First-principles data

formula, space group, system, method, remark, result
HgP2, P43212, "(001) surface, 14.7 Å film", r2SCAN, -, ionization potential 4.94 eV
Hf6Zr2N, Fm-3m, -, r2SCAN, -, density of states within about 0.2 eV of the Fermi level 0.988 states/eV per atom
Sr3Ga3N5, P-1, "neutral point defect V_N (site 2 of 5), 44-atom supercell", PBEsol, -, net spin moment of the cell 0.998 μB; largest spin moment on one atom 0.067 μB
Pd4GeSi3, Pm, -, r2SCAN, -, density of states within about 0.4 eV of the Fermi level 0.266 states/eV per atom
CaCu2O3, Pmmn, "point defect N_O (4-fold site), 1/24 substitution", SevenNet-0 (machine-learned potential), -, substitution energy 3.63 eV
(100) NbZnGa surface, P4/nmm, film 3.7 angstroms in thickness, r2SCAN, -, mean distance to the nearest neighbour 2.635 Å; distance between the film's outermost nuclei 2.408 Å; shortest distance between two atoms 2.610 Å
Cd2Zn2S3Se, Fmm2, "point defect As_S (site 2 of 2), 1/12 substitution", HSE06, doubtful: it includes the strain energy of another functional's geometry, substitution energy 2.36 eV
(110) La2Ti2O7 surface, C2/m, film 5.8 angstroms in thickness, HSE06, -, electron affinity 1.95 eV
Ti5Cu2Ni, I4/mmm, -, EAM (force field), -, volume 15.4 Å³/atom
Hf3TaSiC, Aem2, -, r2SCAN, -, formation energy -0.46 eV/atom
Ca2Zn3Ga4Sn, P-4m2, -, r2SCAN, -, density of states within about 0.4 eV of the Fermi level 0.232 states/eV per atom
ScRh6As4, P-6m2, "neutral Rh vacancy (4-fold site), 33-atom cell", HISS, -, density of states within about 0.4 eV of the Fermi level 0.357 states/eV per atom
Ni9PbGe2, P-3m1, -, r2SCAN, -, density 10.32 g/cm³; mean distance to the nearest neighbour 2.492 Å; lattice constant a 5.127 Å; lattice constant c 6.226 Å; mean distance from Ge to its 12 nearest neighbours 2.537 Å; mean distance from Pb to its 12 nearest neighbours 2.597 Å
(10-10) La3Pd2CuAl3 surface, P-62m, film 12.5 angstroms in thickness, r2SCAN+SOC, -, work function 2.45 eV
Ca6SnSiO2, Fm-3m, -, PBEsol, -, formation energy -1.63 eV/atom
HfSnS3Se, Imm2, "(110) surface, 15.6 Å film", LDA, doubtful: it includes the strain energy of another functional's geometry, surface energy 0.54 J/m2